Computed values

## threefold-coordinated Si with a dangling bond and three Si neighbours near the interface of SiO2 with Si0.75Ge0.25(001) pseudomorphically strained to Si, 0.8 Å into the Si0.75Ge0.25 from interface 2, total charge 0, reaction: Si-H + NH3 → Si-NH2 + H2
r²SCAN+rVV10 results
remark: one path at one site in one model; not checked against measurements
IS energy vs. isolated neutral passivated site + NH3(g): 0.31 eV
energy of the transition state with respect to a lone neutral passivated site and a free NH3 molecule: 1.34 eV
EFS relative to isolated neutral passivated site + NH3(g): 0.38 eV